Simulation summary

When Na2MgZnAs2 in P-4m2 is calculated with HSE12s (remark: without LO-TO splitting), the top zone-centre optical mode is 289 cm⁻¹.
When NbWO5 in Amm2, #38 is calculated with HSE, the calculated VBM–CBM gap is 0.00 eV.
When In2BiSbS4 in P2/m, #10 is calculated with DFT-LDA, the V/N is 23.5 Å^3/atom.
We ran MACE-MPA-0+D3(BJ) (machine-learned potential) on Ba3P2O2Se6 in P-3m1, #164 and found that its V/N is 27.2 Å^3/atom.